Simulation summary

crystal & symmetry & system & method & largest principal self-force constant with all other atoms frozen [eV/Å²] & on-site IFC (intermediate axis, other atoms fixed) [eV/Å²] & minimum principal value of the onsite force-constant tensor Φ$_{ii}$ (all other atoms clamped) [eV/Å²] \\
\hline
4H-carborundum & P6$_3$mc, No. 186 & $\mathrm{F_{i}}$-$\mathrm{Si_{C}}$, 4H polytype, charge +1, Cs symmetry, atom: the defect's Si, with 1 F and 3 Si as neighbours & r²SCAN & 34.3 & 31.6 & 21.6 \\